Relaxed structures from a DFT study of O on Sb's site at the Sb core of the 90° Shockley partial in AlSb (F-43m)

They can include metastable forms and reference structures, such as a clean host or a free molecule. Learned potentials proposed many of the starting structures, and made any amorphous part.

The defect in the dipole's cell (Al288OSb287, charge -1), relaxed in r2SCAN:
576
Lattice="21.3824 -21.4636 0.0156 23.9224 21.4636 -0.0279 0 0 17.4789" pbc="T T T"
Sb 22.25 -18.34 0.037
Al 24.749 -17.436 0.029
Sb 24.64 -14.756 0.016
Sb 17.071 -14.749 0.029
Al 19.598 -13.852 0.025
Sb 11.959 -11.191 0.03
Sb 19.562 -11.17 0.016
Al 14.495 -10.271 0.005
Al 22.089 -10.279 0.008
Sb 22.126 -7.598 0.004
Al 9.37 -6.679 0.027
Al 17.093 -6.692 0.002
Sb 9.275 -3.998 0.029
Al 4.166 -3.129 0.03
O 34.734 -0.848 0.036
Sb 38.612 3.093 0.046
Al 25.579 4.03 -0.012
Al 41.124 4.036 0.019
Al 18.131 4.094 -0.005
Sb 33.344 6.603 0.031
Sb 25.695 6.706 -0.006
Sb 18.199 6.753 0
Al 20.703 7.625 -0.006
Al 28.237 7.582 0.004
Al 35.875 7.558 0.016
Sb 20.72 10.293 0.005
Sb 28.269 10.266 0.004
Al 30.807 11.149 0.022
Al 15.699 11.171 0.021
Al 23.226 11.189 -0.002
Sb 30.773 13.84 0.008
Sb 23.178 13.865 0.005
Al 18.146 14.736 0.025
Al 25.692 14.754 0.002
Sb 25.572 17.431 0.003
Al 20.498 18.333 0.029
Sb 39.41 -4.061 0.071
Al 34.604 -2.737 0.057
Sb 3.771 -0.46 0.111
Sb 41.505 -0.462 0.06
Al 1.216 0.448 0.055
Al 8.66 0.427 0.072
Al 38.938 0.42 0.124
Al 33.337 3.891 0.076
Sb 15.655 13.841 0.07
Al 15.104 0.677 0.315
Al 12.738 0.662 1.402
Al 34.6 -0.005 1.746
Sb 13.323 -3.896 2.023
Sb 31.771 -0.565 2.028
Al 13.261 -6.604 2.123
Sb 28.532 -4.041 2.149
Al 31.051 -3.162 2.14
Al 26.527 0.449 2.09
Sb 11.946 3.174 2.056
Al 7.071 4.078 2.146
Al 14.39 4.158 2.144
Al 9.479 7.645 2.114
Sb 18.49 -18.319 2.229
Al 21.002 -17.421 2.222
Sb 20.875 -14.746 2.206
Sb 28.371 -14.721 2.17
Al 15.76 -13.89 2.214
Al 23.389 -13.854 2.198
Sb 15.753 -11.186 2.199
Sb 23.349 -11.177 2.188
Sb 30.832 -11.163 2.154
Al 10.697 -10.251 2.22
Al 18.292 -10.278 2.203
Al 25.858 -10.272 2.183
Al 33.346 -10.323 2.163
Sb 33.319 -7.67 2.156
Sb 18.334 -7.587 2.204
Sb 25.894 -7.599 2.174
Sb 10.708 -7.533 2.208
Al 20.879 -6.698 2.191
Al 28.409 -6.713 2.161
Al 35.747 -6.646 2.211
Sb 5.488 -4.007 2.222
Sb 21.019 -4.016 2.193
Al 15.972 -3.066 2.158
Al 23.568 -3.11 2.172
Al 38.142 -3.104 2.233
Sb 37.49 -0.495 2.221
Sb 23.951 -0.445 2.156
Al 19.054 0.45 2.209
Al 42.769 0.473 2.203
Sb 34.661 2.783 2.157
Sb 4.611 3.114 2.196
Sb 19.301 3.127 2.18
Sb 26.858 3.118 2.155
Al 37.2 3.89 2.194
Al 21.813 4.031 2.177
Al 29.449 3.964 2.159
Sb 37.147 6.609 2.193
Sb 21.928 6.707 2.179
Sb 29.522 6.659 2.176
Sb 14.452 6.801 2.176
Al 32.088 7.51 2.231
Al 16.958 7.635 2.183
Al 24.445 7.611 2.179
Sb 32.102 10.23 2.204
Sb 16.959 10.297 2.194
Sb 24.482 10.29 2.185
Al 19.46 11.18 2.187
Al 27.007 11.183 2.187
Sb 19.411 13.848 2.197
Sb 26.975 13.866 2.19
Al 21.906 14.75 2.191
Al 29.504 14.771 2.194
Sb 21.782 17.422 2.194
Al 24.274 18.328 2.186
Sb 23.911 20.999 2.198
Sb 35.643 -3.933 2.263
Al 8.015 -3.049 2.253
Sb 16.558 -0.446 2.252
Al 5.096 0.454 2.269
Sb 7.7 -0.373 2.421
Sb 12.774 -0.405 3.937
Al 30.353 0.38 4.142
Al 29.583 -10.318 4.347
Sb 14.505 -7.526 4.345
Sb 32.114 -4.235 4.329
Sb 24.808 -4.019 4.344
Al 27.339 -3.118 4.324
Al 12.164 -3.004 4.267
Sb 27.765 -0.463 4.252
Sb 41.499 -0.444 4.348
Al 38.917 0.459 4.297
Sb 30.733 3.035 4.34
Sb 15.557 3.117 4.307
Al 25.599 4.026 4.34
Al 10.742 4.123 4.266
Sb 10.724 6.782 4.287
Sb 22.256 -18.337 4.406
Al 24.756 -17.436 4.399
Sb 24.632 -14.763 4.383
Sb 17.078 -14.749 4.394
Al 19.605 -13.855 4.39
Al 27.131 -13.864 4.371
Sb 11.961 -11.207 4.396
Sb 19.572 -11.174 4.38
Sb 27.08 -11.197 4.364
Al 22.098 -10.281 4.373
Al 14.486 -10.239 4.374
Sb 29.58 -7.665 4.351
Sb 22.141 -7.602 4.366
Al 32.095 -6.863 4.357
Al 17.07 -6.657 4.385
Al 24.664 -6.695 4.356
Al 9.451 -6.554 4.398
Sb 17.172 -3.967 4.392
Sb 39.427 -4.049 4.38
Sb 9.479 -3.819 4.403
Al 4.138 -3.142 4.397
Al 19.766 -3.1 4.373
Sb 3.768 -0.468 4.393
Sb 20.171 -0.438 4.443
Al 15.277 0.428 4.408
Al 1.238 0.455 4.384
Al 22.736 0.456 4.371
Sb 23.055 3.127 4.355
Sb 38.574 3.126 4.388
Sb 8.247 3.256 4.363
Al 33.395 3.712 4.403
Al 18.057 4.021 4.355
Al 41.106 4.037 4.376
Sb 33.375 6.487 4.389
Sb 18.166 6.699 4.362
Sb 25.712 6.709 4.355
Al 35.877 7.536 4.379
Al 20.674 7.593 4.361
Al 28.255 7.593 4.352
Al 13.216 7.662 4.353
Sb 13.202 10.314 4.352
Sb 20.703 10.267 4.365
Sb 28.296 10.288 4.364
Al 15.698 11.203 4.356
Al 23.211 11.173 4.369
Al 30.838 11.195 4.375
Sb 23.167 13.849 4.373
Sb 15.648 13.875 4.354
Sb 30.839 13.908 4.371
Al 18.147 14.746 4.369
Al 25.678 14.742 4.372
Sb 25.552 17.418 4.371
Al 20.51 18.351 4.363
Al 34.508 -3.194 4.6
Al 8.818 0.661 4.707
Sb 34.08 -0.581 5.021
Al 11.182 0.65 5.786
Sb 31.475 -0.67 6.299
Sb 11.916 3.166 6.432
Sb 30.83 -11.182 6.531
Al 25.845 -10.289 6.547
Sb 25.868 -7.619 6.546
Al 20.894 -6.698 6.548
Al 28.381 -6.748 6.536
Sb 28.467 -4.084 6.527
Sb 21.039 -4.021 6.538
Sb 13.312 -3.892 6.542
Al 30.986 -3.281 6.502
Al 23.588 -3.112 6.527
Sb 24.002 -0.452 6.522
Al 26.555 0.458 6.458
Al 42.776 0.463 6.527
Sb 19.274 3.123 6.545
Sb 26.858 3.127 6.52
Al 14.408 4.046 6.502
Al 21.802 4.019 6.534
Al 29.433 3.989 6.502
Sb 14.436 6.717 6.517
Sb 21.921 6.699 6.543
Sb 29.518 6.675 6.533
Al 32.087 7.51 6.544
Al 9.482 7.622 6.49
Al 16.932 7.618 6.535
Al 24.443 7.597 6.539
Sb 16.94 10.29 6.539
Al 19.451 11.161 6.544
Al 27.003 11.164 6.549
Sb 19.408 13.828 6.539
Sb 21.777 17.429 6.548
Sb 18.463 -18.33 6.595
Al 20.983 -17.435 6.591
Sb 20.865 -14.757 6.58
Sb 28.364 -14.722 6.572
Al 23.38 -13.867 6.571
Al 15.799 -13.845 6.577
Sb 15.773 -11.155 6.556
Sb 23.336 -11.189 6.562
Al 10.698 -10.256 6.577
Al 18.311 -10.268 6.563
Al 33.337 -10.32 6.56
Sb 33.332 -7.673 6.562
Sb 18.352 -7.586 6.552
Sb 10.705 -7.539 6.578
Al 35.835 -6.823 6.615
Al 13.255 -6.603 6.551
Sb 5.461 -4.044 6.572
Al 38.223 -3.173 6.588
Al 7.974 -3.074 6.569
Al 15.927 -3.033 6.598
Sb 37.947 -0.496 6.556
Al 4.879 0.44 6.625
Al 18.843 0.46 6.61
Sb 4.601 3.12 6.574
Al 37.288 4.003 6.601
Al 7.071 4.08 6.577
Sb 37.197 6.691 6.572
Sb 32.102 10.229 6.55
Sb 24.476 10.277 6.55
Sb 26.962 13.846 6.554
Al 29.49 14.74 6.552
Al 21.9 14.752 6.552
Al 24.274 18.333 6.555
Sb 23.95 21.013 6.551
Sb 35.808 -4.183 6.675
Sb 7.37 -0.452 6.665
Sb 34.77 3.027 6.694
Sb 16.23 -0.361 6.765
Al 35.475 0.424 7.016
Sb 11.147 -0.435 8.304
Al 11.79 -3.035 8.631
Sb 27.787 -0.457 8.632
Al 30.384 0.436 8.558
Al 10.752 4.098 8.631
Al 27.121 -13.824 8.744
Sb 27.088 -11.159 8.736
Al 14.498 -10.266 8.745
Al 22.09 -10.279 8.747
Al 29.6 -10.287 8.715
Sb 14.54 -7.571 8.713
Sb 22.126 -7.599 8.742
Sb 29.619 -7.62 8.722
Al 32.131 -6.758 8.741
Al 17.096 -6.689 8.74
Al 24.651 -6.699 8.73
Sb 32.194 -4.086 8.733
Sb 39.466 -4.125 8.747
Sb 17.231 -4.011 8.729
Sb 24.788 -4.019 8.722
Al 19.8 -3.119 8.725
Al 27.319 -3.114 8.703
Sb 20.194 -0.457 8.715
Al 39.147 0.441 8.705
Al 22.732 0.459 8.683
Sb 8.309 3.114 8.729
Sb 23.046 3.127 8.717
Sb 30.717 3.095 8.688
Sb 15.64 3.269 8.724
Al 25.592 4.024 8.706
Al 18.127 4.106 8.729
Sb 25.702 6.702 8.724
Sb 10.714 6.752 8.671
Sb 18.191 6.769 8.729
Al 13.219 7.603 8.705
Al 20.7 7.629 8.728
Al 28.246 7.576 8.724
Sb 13.211 10.252 8.709
Sb 20.712 10.297 8.735
Sb 28.271 10.26 8.736
Al 30.815 11.128 8.746
Al 23.221 11.189 8.734
Sb 30.775 13.825 8.741
Sb 23.17 13.865 8.74
Al 18.173 14.68 8.738
Al 25.686 14.752 8.74
Sb 25.565 17.429 8.742
Sb 22.242 -18.344 8.78
Al 24.742 -17.442 8.771
Sb 24.633 -14.763 8.757
Sb 17.072 -14.747 8.77
Al 19.6 -13.853 8.766
Sb 11.961 -11.185 8.772
Sb 19.563 -11.17 8.755
Al 9.369 -6.683 8.766
Sb 9.272 -4 8.769
Al 4.161 -3.133 8.771
Sb 41.653 -0.469 8.752
Al 1.212 0.444 8.81
Al 8.653 0.423 8.815
Sb 38.591 3.086 8.789
Al 33.324 3.925 8.802
Al 41.11 4.036 8.766
Sb 33.34 6.627 8.766
Al 35.879 7.566 8.753
Al 15.714 11.128 8.751
Sb 15.684 13.781 8.789
Al 20.536 18.314 8.751
Al 34.713 -3.284 8.915
Sb 3.767 -0.464 8.859
Al 15.106 0.678 9.053
Sb 35.255 -0.692 9.479
Al 12.74 0.66 10.141
Sb 13.325 -3.895 10.762
Sb 37.861 -0.668 10.768
Sb 31.338 -0.511 10.832
Al 26.479 0.461 10.81
Sb 11.947 3.171 10.796
Sb 20.867 -14.755 10.95
Sb 28.364 -14.733 10.91
Al 23.381 -13.862 10.939
Sb 15.748 -11.191 10.94
Sb 23.339 -11.186 10.929
Sb 30.823 -11.187 10.895
Al 33.342 -10.367 10.907
Al 18.288 -10.283 10.942
Al 25.848 -10.282 10.923
Sb 33.329 -7.724 10.905
Sb 18.33 -7.592 10.942
Sb 25.875 -7.609 10.914
Sb 10.708 -7.533 10.948
Al 20.873 -6.702 10.927
Al 28.388 -6.727 10.901
Al 13.261 -6.603 10.864
Sb 28.489 -4.051 10.892
Sb 21.009 -4.019 10.926
Al 31.003 -3.188 10.908
Al 15.975 -3.064 10.896
Al 23.555 -3.112 10.9
Sb 23.918 -0.445 10.884
Al 19.065 0.453 10.94
Sb 4.606 3.107 10.937
Sb 19.303 3.133 10.912
Sb 26.848 3.123 10.891
Al 21.818 4.031 10.91
Al 29.431 3.985 10.895
Al 7.067 4.068 10.886
Al 14.39 4.154 10.884
Sb 37.134 6.602 10.938
Sb 21.927 6.71 10.915
Sb 29.513 6.673 10.915
Sb 14.453 6.797 10.915
Al 9.474 7.626 10.854
Al 16.96 7.63 10.928
Al 24.448 7.607 10.913
Sb 32.1 10.234 10.948
Sb 16.959 10.289 10.949
Sb 24.478 10.288 10.922
Al 19.462 11.168 10.93
Al 27.006 11.177 10.923
Sb 19.414 13.834 10.942
Sb 26.97 13.862 10.928
Al 21.907 14.743 10.935
Al 29.501 14.762 10.929
Sb 21.784 17.416 10.942
Al 24.274 18.324 10.933
Sb 18.477 -18.33 10.976
Al 20.992 -17.43 10.967
Al 15.752 -13.896 10.954
Al 10.697 -10.251 10.963
Al 35.824 -6.873 11.02
Sb 5.483 -4.013 10.962
Al 38.247 -3.309 10.955
Al 8.01 -3.052 10.994
Sb 16.567 -0.443 10.986
Al 5.085 0.447 11.019
Al 42.75 0.463 10.977
Al 37.184 3.88 10.963
Al 32.079 7.517 10.976
Sb 23.899 20.995 10.961
Sb 35.787 -4.233 11.123
Sb 34.538 3.027 11.059
Sb 7.692 -0.377 11.165
Al 33.783 0.453 11.357
Sb 12.783 -0.405 12.676
Al 30.079 0.456 12.948
Al 12.167 -3.003 13.007
Sb 27.581 -0.462 13.04
Sb 15.561 3.117 13.047
Al 10.742 4.117 13.006
Sb 10.723 6.774 13.029
Sb 22.255 -18.344 13.148
Al 24.755 -17.442 13.139
Sb 17.056 -14.773 13.136
Sb 24.626 -14.77 13.124
Al 19.588 -13.871 13.132
Al 27.125 -13.874 13.11
Sb 11.958 -11.211 13.141
Sb 19.559 -11.19 13.121
Sb 27.07 -11.208 13.104
Al 22.085 -10.294 13.114
Al 29.573 -10.337 13.084
Al 14.482 -10.244 13.116
Sb 29.558 -7.687 13.086
Sb 22.123 -7.614 13.106
Sb 14.504 -7.529 13.086
Al 32.077 -6.911 13.084
Al 17.068 -6.66 13.125
Al 24.643 -6.707 13.096
Al 9.451 -6.553 13.137
Sb 32.066 -4.285 13.069
Sb 17.172 -3.969 13.131
Sb 24.765 -4.031 13.083
Sb 9.481 -3.818 13.141
Al 4.134 -3.145 13.14
Al 19.764 -3.101 13.112
Al 27.285 -3.133 13.066
Sb 3.751 -0.472 13.146
Sb 41.41 -0.465 13.103
Al 15.286 0.428 13.146
Al 38.793 0.427 13.12
Al 22.733 0.456 13.118
Sb 23.052 3.126 13.095
Sb 30.665 3.076 13.114
Sb 38.539 3.093 13.147
Sb 8.248 3.251 13.103
Al 18.062 4.019 13.095
Al 25.594 4.025 13.085
Al 41.087 4.01 13.123
Sb 18.168 6.697 13.108
Sb 25.709 6.709 13.096
Al 35.867 7.532 13.135
Al 13.216 7.646 13.097
Al 20.676 7.594 13.104
Al 28.25 7.595 13.101
Sb 13.205 10.294 13.1
Sb 20.701 10.269 13.116
Sb 28.293 10.289 13.106
Al 15.712 11.148 13.147
Al 23.21 11.171 13.111
Al 30.833 11.201 13.118
Sb 23.163 13.848 13.121
Sb 30.838 13.911 13.11
Al 18.165 14.7 13.139
Al 25.676 14.74 13.115
Sb 25.545 17.417 13.121
Al 20.521 18.338 13.122
Sb 39.461 -4.1 13.175
Sb 20.169 -0.439 13.182
Al 1.214 0.447 13.151
Sb 33.333 6.564 13.198
Sb 15.679 13.805 13.206
Al 34.489 -3.332 13.277
Al 33.31 3.831 13.296
Al 8.823 0.658 13.444
Sb 33.957 -0.731 13.807
Al 11.188 0.649 14.523
Sb 31.315 -0.694 14.989
Al 30.916 -3.319 15.229
Sb 11.918 3.166 15.173
Al 14.411 4.043 15.245
Al 9.484 7.626 15.23
Sb 18.464 -18.34 15.333
Al 20.984 -17.442 15.328
Sb 20.858 -14.765 15.319
Sb 28.366 -14.72 15.311
Al 15.768 -13.883 15.32
Al 23.374 -13.873 15.31
Sb 15.756 -11.184 15.295
Sb 23.328 -11.197 15.302
Sb 30.832 -11.178 15.27
Al 10.696 -10.251 15.32
Al 18.296 -10.285 15.303
Al 25.837 -10.299 15.287
Al 33.341 -10.32 15.299
Sb 33.327 -7.671 15.296
Sb 18.342 -7.6 15.292
Sb 25.851 -7.631 15.284
Sb 10.706 -7.535 15.317
Al 28.362 -6.767 15.272
Al 20.884 -6.707 15.291
Al 13.256 -6.603 15.29
Sb 28.409 -4.107 15.26
Sb 5.463 -4.042 15.312
Sb 21.026 -4.028 15.282
Sb 13.314 -3.892 15.281
Al 38.209 -3.182 15.344
Al 7.977 -3.073 15.308
Al 23.572 -3.119 15.281
Al 15.929 -3.034 15.339
Sb 23.964 -0.456 15.296
Al 42.678 0.444 15.309
Al 26.501 0.468 15.279
Sb 4.605 3.121 15.312
Sb 19.276 3.118 15.286
Sb 26.831 3.133 15.282
Al 21.802 4.016 15.278
Al 29.4 4 15.292
Al 7.074 4.082 15.315
Sb 37.161 6.625 15.316
Sb 14.438 6.713 15.264
Sb 21.922 6.696 15.286
Sb 29.503 6.686 15.296
Al 16.939 7.601 15.294
Al 24.443 7.596 15.283
Al 32.058 7.559 15.337
Sb 16.953 10.268 15.323
Sb 24.477 10.276 15.291
Sb 32.09 10.264 15.31
Al 19.455 11.163 15.304
Al 27.003 11.165 15.292
Sb 19.409 13.834 15.327
Sb 26.964 13.846 15.294
Al 29.49 14.743 15.292
Al 21.9 14.756 15.306
Sb 21.77 17.435 15.317
Al 24.267 18.337 15.307
Sb 23.886 21.01 15.308
Al 35.797 -6.748 15.395
Sb 7.376 -0.451 15.404
Sb 37.788 -0.529 15.402
Al 4.886 0.442 15.361
Al 18.846 0.457 15.354
Al 37.22 3.915 15.371
Sb 35.747 -4.066 15.477
Sb 16.232 -0.361 15.507
Sb 34.718 2.827 15.504
Al 35.231 0.084 15.981
Sb 11.151 -0.434 17.04
Sb 32.232 -4.01 17.42
Al 11.793 -3.034 17.369
Sb 27.837 -0.466 17.395
Al 30.476 0.38 17.374
Sb 30.725 3.062 17.438
Al 10.754 4.105 17.37
Sb 10.716 6.76 17.412
Al 13.221 7.613 17.446
Al 27.128 -13.812 17.482
Sb 27.1 -11.146 17.473
Al 29.613 -10.26 17.451
Sb 14.539 -7.575 17.452
Sb 29.639 -7.587 17.452
Al 24.652 -6.7 17.474
Al 32.152 -6.698 17.458
Sb 17.229 -4.014 17.472
Sb 24.789 -4.02 17.47
Al 19.798 -3.122 17.473
Al 27.321 -3.116 17.459
Sb 20.184 -0.461 17.47
Al 22.718 0.458 17.456
Sb 8.311 3.119 17.469
Sb 23.038 3.126 17.467
Sb 15.641 3.267 17.467
Sb 13.21 10.266 17.454
